Simulation summary

r2SCAN+rVV10 run on a free-standing (101) film of 6 cation layers cut from tetragonal (P42/nmc) Hf0.5Zr0.5O2, indexed on a 3.6 × 3.6 × 5.2 Å cell, Hf and Zr in alternate planes, bare, doped with 1 Y for Hf and 1 interstitial H per 45 Å² cell, dopants in the middle layers (remark: not checked against measurements; the doped film is only metastable) finished: ΔE_sol for host + bixbyite Y2O3 + H2O → doped host + monoclinic HfO2 = 0.224 eV per Y, absolute change in vacuum-level offset upon doping = 0.16 eV
PBEsol on r2SCAN+rVV10 geometries run on free-standing (001) slab of antipolar orthorhombic (Pbca) ZrO2 with 6 cation layers, both faces clean, 1 O vacancy and 2 substitutional Y (Zr site, mid-film) per 53 Å² cell, (hkl) in the 10.1 × 5.3 × 5.1 Å setting (remark: not checked against measurements; the doped film is only metastable; includes a rearrangement of a face) finished: dissolution energy of bixbyite Y2O3 with displaced host cations forming monoclinic ZrO2 = 0.260 eV per Y, absolute change in vacuum-level offset upon doping = 0.38 eV